DFT results

Crystal, Symmetry, System, Functional, Remark, Result
densified amorphous SiO2 network, -, "one NH3 molecule, energetically preferred site in one glass model, centered 2.12 Å from the nearest atom of the unperturbed network, closest approach N–Si at 1.92 Å", r2SCAN on r2SCAN+rVV10 geometries, not checked against measurements; the glass is a bond-switching model, "gas insertion energy E_ins (w.r.t. the free gas, negative for binding) -0.34 eV"
HfN, Fm-3m, Al on Hf's site, optB86b-vdW on r2SCAN geometries, not checked against measurements, heat of solution of aluminum (references: bulk Al and bulk Hf) 2.10 eV